Calculated properties

[HSE06 on r2SCAN geometries] amorphous InGaZnO_x (In/Ga/Zn molar ratio 3/1/2), Ga atom (bonded to 4 O; 3.43 Å from the defect) at interstitial H (charge +1; as a hydroxyl; nearest metals Zn at 2.3 Å, Zn at 2.5 Å, Zn at 2.8 Å, Ga at 3.1 Å and Zn at 3.1 Å) (remark: such values missed their lab check; a learned potential made the glass): ⁷¹Ga quadrupole coupling constant (C_Q) = 13.8 MHz
[rev-vdW-DF2] reaction Ru(hfac)2(CO)2* → Ru(hfac)(CO)2* + hfac* on Ru(0001) precovered with 23.9 B per nm², 1.59 nm² cell, hfac: hexafluoroacetylacetonate (remark: this method missed its lab check on clean surfaces' barriers; the surface itself rearranges; the search may have missed a lower arrangement of the layer; only an estimate, as no saddle converged): reaction barrier measured from the adsorbed reactant = 1.10 eV, saddle-point energy with respect to the gaseous reactant = -0.09 eV
[r2SCAN+rVV10] isolated Mo adatom on H-terminated Si(100)-(2×1) (one H per dimer atom), adsorbate–surface reactions permitted (remark: this method missed its lab check; an atom lies within the surface; it reacts with the surface, and a lower structure may well be missing): adatom binding energy Eb, free-atom reference (positive = bound) = 3.42 eV
[LAK on r2SCAN geometries] amorphous Ga-Zn oxide (Ga:Zn = 1:1), O atom (bonded to 2 Ga and 2 Zn at 1.86 to 2.21 Å), defect-free, quenched sample 3 (remark: such values missed their lab check; a learned potential made the glass; the sign means little, as η is near 1): oxygen-17 quadrupolar coupling C_Q = 2.08 MHz